Within r2SCAN+U, Ga7Ti8SbF48 [#2] is found to have a formation energy per atom of -3.25 eV/atom.